Simulation summary

We ran PBEsol on a neutral Cl vacancy in tetragonal YOCl (P4/nmm) (24-atom cell) and found that its maximum local spin moment is 0.123 μ_B.
We ran PBE on PtSmSi3 (Fmm2) (remark: doubtful: the pseudopotential, basis or grid may have caused an error) and found that its maximum local spin moment is 5.385 μ_B.
When F on the O site (F_O) in TiSiO4 (F-43m) (25% F) is calculated with PBEsol (remark: doubtful), the maximum local spin moment is 0.869 μ_B.
We ran LDA on Se substituting for S in KFeS2 (C2/c) (1 in 16) and found that its maximum local spin moment is 2.529 μ_B.
We ran PBE on Mn3Cd2O8 (P6_3mc) and found that its maximum local spin moment is 2.453 μ_B.
We ran PBE on VHf3O8 (Cm) and found that its maximum local spin moment is 0.987 μ_B.
When Bi on the Sn site (Bi_Sn) in SnHfSiGeO8 (Imm2) (1 in 4) is calculated with r2SCAN, the maximum local spin moment is 0.151 μ_B.
When MnSiO4 (Cmmm) is calculated with LDA+U, the maximum local spin moment is 2.849 μ_B.